Simulation summary

Calculations on ZnEt2 adsorbed on fluorinated rutile SnO2(110), with 4.7 terminal F and 4.7 bridging F per nm² (coverage 0.78 per nm², intact) with r²SCAN+rVV10 (remark: the gap nearly closes, so it's sensitive to the cell and method; at best metastable, as a reacted form is lower in r2SCAN+rVV10) yield a total Bader charge summed over the adsorbate atoms, net of nuclear charge of 0.89 e, an adsorption-induced vacuum level shift of -2.20 eV and an absolute Hirshfeld spin moment of the adsorbate of 1.02 Bohr magnetons.

With rev-vdW-DF2, we obtain for the reaction Rh(acac)(CO)2* → Rh(CH3C(O)CHC(CH2)O)(CO)2* + H* on Rh(111) precovered with 10.2 H per nm² (1.57 nm² cell, acac: acetylacetonate) a C-H bond length in the transition state (breaking bond) of 1.43 Å, an imaginary frequency of the transition state (magnitude, rigid slab) of 728 cm^-1, a net atomic Bader charges summed over the adsorbate in the transition state of -0.30 e and a ZPE correction to the forward barrier of -0.16 eV.

Calculations on the reaction Al* + 3 F* + Sn(acac)2(g) → Al vacancy + AlF2(acac)(g) + SnF(acac)(g) at a top Al atom (originally bonded to 5 F) on α-AlF3(01-12) at its fivefold-coordinated site (1.92 nm² cell) with RPBE//r²SCAN+rVV10 (remark: r2SCAN+rVV10 missed its lab check on which materials etch) yield a net reaction energy per atom removed of 1.78 eV.

With ωB97M-V//ωB97X-D3(BJ), we obtain for the gas-phase dissociative ionization e⁻ + RhMeCl2 → RhMeCl + Cl⁺ + 2 e⁻ (remark: not checked against measurements; a ground state's spin is unsure) a thermochemical threshold at 0 K of 15.85 eV.

With r²SCAN+rVV10, we obtain for perovskite SrZrO3 ((001) film at +1% biaxial strain, space group Pnma) (remark: not checked against measurements) an O character of the VBM of 0.95, a Zr-projected weight of the conduction band edge of 0.86, a Sr-projected weight of the conduction band edge of 0.08 and an O-projected weight of the conduction band edge of 0.06.

Calculations on an O atom (bonded to 3 In; to 3 In and 1 Ga without the defect; 1.54 Å from the defect) at interstitial H (charge +1; as a hydroxyl; nearest metals Ga at 2.3 Å, Ga at 2.5 Å, In at 2.7 Å, In at 3.1 Å and In at 3.3 Å) in amorphous In-Ga oxide (In:Ga = 2:1) with r2SCAN (remark: not checked against measurements; a learned potential made the glass; includes a lasting rearrangement of the glass; without the cell's charged background, about 0.2 eV higher per unit of positive charge; with the core hole its sign may differ) yield an O 1s BE shift (initial state only) vs. mean O BE of the defect-free film of -0.20 eV and an initial-state chemical shift of the O 1s XPS binding energy from the same atom's defect-free value of -0.48 eV.

With r2SCAN, we obtain for a Zn atom (bonded to 4 O; 3.98 Å from the defect) at an O vacancy holding one H (charge +1; as H on metal; the missing O was bonded to 1 In, 1 Ga and 2 Zn; nearest metals Ga at 2.0 Å, Zn at 2.2 Å, Zn at 2.4 Å, In at 3.0 Å and Ga at 3.1 Å) in InGaZnO4 in the amorphous state (remark: such values missed their lab check; a learned potential made the glass) a ⁶⁷Zn quadrupole coupling constant (C_Q) of 16.3 MHz and a quadrupole asymmetry parameter η of 0.38.

Calculations on one NO molecule in methyl-terminated OSG (SiCOH) with Me/Si ≈ 0.67 (Si27C18O45H54 cell) (at one cell's bottleneck, centred 1.74 Å from the nearest atom of the undisturbed glass, closest contact O to H 2.51 Å) with r²SCAN on r²SCAN+rVV10 geometries (remark: not checked against measurements; the glass is a bond-switching model; the search can miss sites where the gas takes an electron or reacts; what the saddle joins is unconfirmed; the top is approximate, as no saddle converged) yield an overall permeation barrier along the optimal minimum-energy path (MEP) through the glass, referenced to the isolated gas species of 0.07 eV.

With r2SCAN, we obtain for H interstitial in amorphous In-Ga-Zn-O (In:Ga:Zn = 2:3:1) (Fermi level at the conduction band minimum, against ½H2) (remark: a learned potential made the glass; not checked against measurements) a standard deviation over samples of the formation energy at the most stable site, charge +1 of 0.21 eV and a SD over samples of E_f at the most stable site (q = -1, hydride only at q = -1) of 0.12 eV.

With LAK on r²SCAN geometries, we obtain for Ta-substituted R3m InGaZnO4 (In-site fraction 6.25%, dopant density 7.7×10²⁰ cm⁻³) (crystal with Ga and Zn in separate layers, periodic array of neutral dopants, at the undoped r2SCAN lattice, no spin-orbit coupling) (remark: not checked against measurements) a doping-induced valence band edge shift (aligned at the host cores) of 0.015 eV, a Bloch spectral weight of the VB edge of 99 %, a Ta-projected weight of the valence-band edge of 0.0 %, a conduction-band shift ΔEc relative to the undoped crystal, aligned at the host cores of -0.009 eV, a spectral weight PKm(k) of the conduction band edge state of 99 % and a proportion of the CBM wavefunction residing on Ta of 1.1 %.

Calculations on SiIOC(CH3)(CHC(CH3)(O)) adsorbed at the Si-terminated (111) face of NiSi2 with rev-vdW-DF2 yield a closest O(ads)–Si(surf) contact of 1.70 Å, a closest C(ads)–Si(surf) contact of 2.02 Å, a closest Si(ads)–Ni(surf) contact of 2.37 Å, a shortest adsorbate-surface Si-Si bond length of 2.39 Å, a longest C-C bond length in the adsorbate of 1.53 Å and a longest C-O bond length in the adsorbate of 1.45 Å.

Calculations on substitutional Cr on the Hf site (Cr_Hf) in m-HfO2 (in its lowest form at each charge) with DD-r²SCAN (remark: the supercell may bias an open shell's anisotropy; not checked against measurements) yield a lowest principal value of the force dipole tensor at defect charge q = -2, Fermi level at the top of the valence band (positive when it dilates the crystal) of 1.1 eV, an intermediate principal value of the elastic dipole tensor (positive = expansive) for charge state -2, Fermi level at the VBM of 4.9 eV and a P_max(q = -2, EF = E_VBM), largest eigenvalue of the elastic dipole tensor (positive = expansion) of 11.7 eV.

With PBEsol on HSE06 geometries, we obtain for substitutional Mn on the Si site (Mn_Si) in beta-N4Si3 (charge +1, spin 1, about Cs symmetry, nucleus: Mn with 4 N at 1.74 to 1.78 Å, part of the defect and with the most spin) (remark: not checked against measurements) a manganese-55 quadrupolar coupling constant of -23.2 MHz.

With r²SCAN+rVV10, we obtain for the reaction HCl(g) → HCl(surface, split or whole) on HCl-adsorbed α-quartz SiO2(0001) (3.5 molecules/nm², initially bare with Si–O–Si termination) (1.44 nm² cell) (remark: not checked against measurements; a rebuilt layer, which a real surface needn't reach) a cumulative average reaction energy up to this coverage, starting from zero of -0.75 eV and a mean differential reaction energy over the coverage step from 2.8 per nm² to this coverage of -1.01 eV.

Calculations on an O atom (bonded to 1 In, 1 Ga and 1 Zn; 2.95 Å from the defect) at an O vacancy holding two H (charge +2; as one H on metal and a hydroxyl; the missing O was bonded to 3 In and 1 Zn; nearest metals In at 2.0 Å, Zn at 2.1 Å, In at 2.3 Å, In at 2.7 Å and Ga at 3.1 Å) in a-InGaZnO (In:Ga:Zn = 4:2:3) with HSE06 on r²SCAN geometries (remark: such values missed their lab check; a learned potential made the glass) yield an oxygen-17 quadrupolar coupling C_Q of 5.55 MHz.

Experimentally, Al2Au (Fm-3m) has a = 5.99 Å (C1 (fluorite or antifluorite type)). With RPBE, we obtain for purple plague (Al2Au) an a of 6.100 Å.

With r²SCAN+rVV10, we obtain for w-Ga0.75Sc0.25N:La with La at 16.7% of cation sites (stress-free, one quasi-random Ga28Sc12La8N48 cell, single domain) (remark: not checked against measurements) a piezoelectric constant e33 of 1.69 C/m², a piezoelectric constant e31 of -0.59 C/m², a piezoelectric constant e15 of -0.48 C/m² and a thin-film piezoelectric stress constant e31,f (clamped) of -1.49 C/m².

Calculations on the reaction Ru(acac)2(CO)2* → Ru(CH3C(O)CHC(CH2)O)(acac)(CO)2* + H* on Ru(0001) precovered with 7.5 H per nm² (1.59 nm² cell, acac: acetylacetonate) with harmonic transition-state theory on optB88-vdW//rev-vdW-DF2 (remark: the same calculation in rev-vdW-DF2 missed its lab check on clean surfaces' barriers; may be too fast, as any rise to the separated fragments isn't counted) yield a log10 kf(200 °C) in s⁻¹ of 12.0, a log10 kf(300 °C) in s⁻¹ of 12.3 and a log10 kf(400 °C) in s⁻¹ of 12.4.

With r2SCAN, we obtain for an In atom (bonded to 5 O; to 6 O without the defect; 2.56 Å from the defect) at interstitial H (charge +1; as a hydroxyl; nearest metals Ga at 2.4 Å, In at 2.6 Å, In at 2.6 Å, In at 2.9 Å and Ga at 3.2 Å) in a-InGaZnO (In:Ga:Zn = 4:1:1) (remark: such values missed their lab check, which had only other elements; a learned potential made the glass) a ¹¹⁵In C_Q of -133 MHz and a quadrupole asymmetry parameter η of 0.73.

With TASK on r²SCAN geometries, we obtain for the P-4m2 phase of Si3Ge with antimony substituted for 2.08% of its germanium atoms (2.5×10²⁰ dopants per cm³) (ordered alloy, periodic array of neutral dopants, at the undoped r2SCAN lattice, no spin-orbit coupling) (remark: the same calculation in HSE06 missed its lab check) a theoretical band gap change of the undoped host at the same electron concentration in a jellium background of -0.010 eV.

With r²SCAN + T-matrix, we obtain for Ta on a lattice site (Ta_Si) in diamond cubic Si in Fd-3m (neutral, 1 unpaired electron) (remark: not checked against measurements; leaves out scattering by the defect's spin or reorientation; rough, as its electronic state depends on the k-points; sensitive to a small gap between the defect's levels) a ν_res for phonon scattering of 1.9 THz.

Calculations on gas-phase dissociative attachment (e + WCl5(OH) → OH + WCl5⁻) with B2GP-PLYP-D3(BJ)//ωB97X-D3(BJ) (remark: not checked against measurements) yield a thermochemical threshold at 0 K of -0.25 eV.

Calculations on polar orthorhombic (Pca21) ZrO2 with Yb on 18.8% of the cation sites and compensating vacancies on 4.69% of the O sites (stress-free, one quasi-random Zr26Yb6O61 cell, single domain, axis 1 the long one and 3 along the polarization as counted from fluorite) with PBEsol (remark: not checked against measurements; the polar phase is strongly distorted) yield a stiffness matrix element C44 of 60 GPa, a stiffness matrix element C55 of 59 GPa and a stiffness matrix element C66 of 69 GPa.

Calculations on the gas-phase ion-pair formation e⁻ + GeCl3(NEtMe) → GeCl3⁻ + NEtMe⁺ (rearranged) + e⁻ with PBE0-D3(BJ)//ωB97X-D3(BJ) (remark: not checked against measurements) yield a thermochemical threshold at 0 K of 4.43 eV.